Calculated properties

Ga2SeSTe (space group Cc) by PET-MAD-S 1.6 (machine-learned potential) → bulk modulus 30 GPa
Mo2S3Te (space group C2/m), sheet, 1 layer by HSE06+D3 → mean distance to the nearest neighbour 2.432 Å, height between the outermost atoms 3.467 Å, lattice constant a 3.224 Å, lattice constant b 5.547 Å
Pd3Cu (space group Pm-3m), point defect Ni(Cu), 1-in-8 replacement by DFT (r2SCAN) → lattice constant a 3.834 Å, mean distance from the doped site to its 12 nearest neighbours 2.702 Å, change in volume per atom -0.275 %
Ni3In (space group Pm-3m), point defect Ru(In), x_Ru = 25% by DFT (r2SCAN) → density of states within about 0.4 eV of the Fermi level 0.759 states/eV per atom, spin polarisation near the Fermi level -37.41 %, net spin moment of the cell 6.851 μB, largest spin moment on one atom 1.492 μB